Within SevenNet-0 (machine-learned potential), MnSn3Te4 (Pm-3m) (remark: not the ground state) is found to have a speed of sound (longitudinal, polycrystalline) of 2.794 km/s, a polycrystalline shear wave velocity of 1.551 km/s and a Debye temperature ΘD from the average sound velocity of 163.5 K.
Within rev-vdW-DF2, hexagonal B₆N₅P (No. 187) is found to have an electron band mass of 0.09 m_e.
Within PBEsol, LuAuSn (F-43m) (at 2 GPa) is found to have a calculated VBM–CBM gap of 0.00 eV.
Within PBEsol, hexagonal Hf₃Pt (No. 194) (pressurized to 10 GPa) is found to have a relative volume change of -5.736 %.
monoclinic CaZrNi₄Ge₄ (No. 12) was studied in PET-OMat-S (machine-learned potential), where its formation enthalpy equals -0.54 eV/atom.
tetragonal platinum(II) sulfide (PtS) (No. 131) ((001)-plane biaxial strain: -2%) was studied in optB88-vdW, where its total energy per atom referenced to zero strain equals 6.742 meV atom⁻¹ and its ⟨σ∥⟩ (tension positive) equals -2.994 GPa.
hexagonal GdCuSb (No. 194) was studied in PBE, where its total magnetic moment per atom equals 2.47 Bohr magnetons per atom.
Within PBE+D3(BJ), orthorhombic SiAsCl (No. 46) is found to have a unit-cell parameter a of 5.734 angstrom, a b-axis lattice constant of 9.521 angstrom, a c-axis lattice parameter of 5.873 angstrom, a theoretical density of 2.868 g/cm³, a mean NN distance of 2.296 angstrom and a d_min(Cl–first shell) of 2.351 angstrom.
Within PBE, trigonal ordered WS₀.₇₅Se₁.₂₅ (No. 156) ((0001)-plane biaxial strain: -2%) is found to have a calculated direct gap Eg,dir of 1.567 eV.
WO3 (Pm-3m) (-1% uniaxial strain along [001]) was studied in PBEsol, where its theoretical density equals 7.031 g/cm³, its mean NN distance equals 1.895 angstrom, its d_min(W–first shell) equals 1.885 angstrom, its maximum first-shell W–neighbour separation r_max equals 1.905 angstrom and its mean strain normal to the load axis equals 0.069 %. As measured, unstrained WO3 (P21/c) has a density of 7.16 g/cm³ (specific gravity).
CaFeH3 (Pm-3m) was studied in r2SCAN, where its atomic volume equals 8.6 A^3/atom.
rhombohedral Au₅Pd (No. 155) was studied in LDA, where its formation enthalpy equals -0.03 eV/atom.
Within PBEsol, CuAu-I ordered In₀.₅Ga₀.₅As (No. 115) (+1.6% biaxial strain parallel to (001), zero out-of-plane strain) is found to have a calculated VBM–CBM gap of 0.00 eV. When In0.5Ga0.5As (alloy) is measured, the band gap is 0.8 eV (polycrystal, 100 K, direct, n = 5e16 to 2.5e18 cm-3, photoconductivity).
Within LDA, trigonal ZnCdSeTe (No. 156) is found to have a calculated direct gap Eg,dir of 0.627 eV.
2H-silver ((101̄0)-plane biaxial strain: +2.4%) was studied in PBEsol (remark: doubtful), where its total energy per atom referenced to zero strain equals 9.140 meV atom⁻¹.
2H-CuInO2 (P63/mmc) (-2.4% biaxial strain in the (0001) plane) was studied in PBEsol, where its total energy per atom referenced to zero strain equals 10.62 meV atom⁻¹ and its ⟨σ∥⟩ (tension positive) equals -4.891 GPa.